First-principles data

HSE06 ΔSCF on r²SCAN+rVV10 geometries gives a C atom (bonded to 3 H and C; 0.9 Å above the adsorbate-free surface's top heavy atom) of intact adsorbed Si(OEt)4 on bare a-InGaZnO4 (coverage 0.86 × 10¹⁴ cm⁻²) (remark: its lab check passed, but had no case like this; one small patch, and a learned potential made the glass; at best metastable, as a reacted form is lower) an E_B(C 1s) (adsorbate-free surface E_vac = 0, calibrated to one experimental line) of 290.87 eV.
transition-state theory on HSE06-D3(BJ)//r²SCAN+rVV10 with a ωB97M-V cluster correction predicts that the etch step (*O)2TiF2 + HCl(g) → (*O)TiClF2 + *OH (HCl breaking the Ti-O back bond; once the site has reacted with 1 HF; Ti in place of the reacting Si atom; the site also has a dative bond to *OH) on (101)-oriented α-cristobalite SiO2 with 4.9 single surface silanol groups per square nanometer (lateral cell size: 1.63 nm²) (remark: r2SCAN+rVV10 missed its lab check on barriers) has a log10 of the reaction rate per free site in s⁻¹ from the gas phase at 1 Torr and 25 °C of -4.3, a log10 of the reaction rate per free site in s⁻¹ from the gas phase at 1 Torr and 250 °C of -1.5, a log10 of the reaction rate per free site in s⁻¹ from the gas phase at 1 Torr and 600 °C of 0.1, a log10 of the rate constant in s⁻¹ for reaction from the adsorbed state at 25 °C of 1.0, a log10 of the rate constant in s⁻¹ for reaction from the adsorbed state at 250 °C of 5.7 and a log10 of the rate constant in s⁻¹ for reaction from the adsorbed state at 600 °C of 8.1.